## ordered AlSb0.125As0.875 (F-43m), point defect Pd_Al, ordered alloy, 16e site, 3 As + 1 Sb neighbours at a mean 2.49 Å
HSE06 results
distance from the Pd atom to its nearest neighbour, As (charge -2): 2.45 Å
displacement of the Pd atom from the lattice site (charge -2): 0.28 Å